With r2SCAN+rVV10, we obtain for the reaction [C5H9O2]* + Hf(NMe2)4 → NMe2* + [C5H9O2]Hf(NMe2)3* (Hf(NMe2)4 = tetrakis(dimethylamido)hafnium) at a full inhibitor layer of pivalic acid (bound by tBuCOOH → C5H9O2* + ½ H2; 3.8 per nm²), less one molecule per cell, on clean (0001) facet of Ru (lateral cell area: 1.57 nm²) a reacting Hf-O distance at the transition state of 2.13 Å, a reacting Hf-N distance at the transition state of 2.42 Å and a reacting N-Ru distance at the transition state of 2.92 Å. With r2SCAN+rVV10, we obtain for the reaction [CH3O3S]* + Hf(NMe2)4 → NMe2* + [CH3O3S]Hf(NMe2)3* (Hf(NMe2)4 = tetrakis(dimethylamido)hafnium) at a full inhibitor layer of methanesulfonic acid (bound by MeSO3H → CH3SO3* + ½ H2; 6.1 per nm²), less one molecule per cell, on clean (110) facet of W (lateral cell area: 1.48 nm²) (remark: an unconfirmed saddle) a reacting Hf-O distance at the transition state of 3.72 Å, a reacting Hf-N distance at the transition state of 2.82 Å, a reacting N-W distance at the transition state of 3.50 Å and a reacting O-W distance at the transition state of 2.20 Å.